| formula | symmetry | case | theory | result |
|---|---|---|---|---|
| PbSn4Se5 | I4/mmm | +0.8% biaxial strain in the (001) plane | PET-MAD-S 1.6 (machine-learned potential) | elastic strain energy 1.377 meV per atom; avg. in-plane stress (+ = tension) 0.967 GPa |
| monoclinic ordered Ge0.25Si0.75O2 | C2/m, no. 12 | (001) plane strained biaxially by -0.5% | rigid-ion Morse (force field) | elastic strain energy 0.816 meV per atom; avg. in-plane stress (+ = tension) -3.030 GPa |
| hexagonal Ge2Sb2Te5 | P-3m1, no. 164 | [0001], [1-100] shear strain component = +1.2% | rev-vdW-DF2 | elastic strain energy 0.459 meV per atom; τ 0.418 GPa |
| tetragonal La2Mn2O3Se2 | I4/mmm, no. 139 | -1% uniaxial strain parallel to [100] | MACE-MPA-0 (machine-learned potential) | elastic strain energy 0.679 meV per atom; uniaxial tensile stress (negative in compression) -1.171 GPa |
| tetragonal BaSr2Ge3O9 | P4/mmm, no. 123 | (110) plane strained biaxially by +4.5% | PET-OMAD-S (machine-learned potential) | elastic strain energy 50.28 meV per atom; avg. in-plane stress (+ = tension) 14.30 GPa |
| rhombohedral YSc2In2N5 | R3m, no. 160 | +0.75% uniaxial strain parallel to [1-100] | SevenNet-l3i5+D3(BJ) (machine-learned potential) | elastic strain energy 0.587 meV per atom; uniaxial tensile stress (negative in compression) 1.979 GPa |
| In2GaAlO6 | Cm | -0.8% uniaxial strain along [010] | PET-OMAD-S+D3(BJ) (machine-learned potential) | elastic strain energy 0.449 meV per atom; uniaxial tensile stress (negative in compression) -1.593 GPa |
| PbSiGe2 | R3m | -3% biaxial strain in the (11-20) plane | PET-OMAD-S (machine-learned potential) | elastic strain energy 13.55 meV per atom; avg. in-plane stress (+ = tension) -2.962 GPa |
| rhombohedral Co2PtNi2 | R-3m, no. 166 | biaxially strained by +1.6% in the (0001) plane, cell otherwise fixed | EAM (force field) | elastic strain energy 7.411 meV per atom; avg. in-plane stress (+ = tension) 5.968 GPa |
| Nb2WMo3 | Cmm2 | -1% biaxial strain in the (001) plane | SevenNet-l3i5 (machine-learned potential) | elastic strain energy 2.328 meV per atom; avg. in-plane stress (+ = tension) -2.329 GPa |
| rutile NiF2 | P42/mnm | -0.8% uniaxial strain along [110] | PET-OMat-S (machine-learned potential) | elastic strain energy 0.424 meV per atom; uniaxial tensile stress (negative in compression) -1.478 GPa |
| SnGe4SiN8 | Pm | -0.8% uniaxial strain along [100] | PBEsol | elastic strain energy 0.427 meV per atom; uniaxial tensile stress (negative in compression) -1.238 GPa |